DFT (r2SCAN) gives Cu4ZrSnO6 (Cm) an average distance from the O site to its 4 nearest neighbors of 2.052 Å.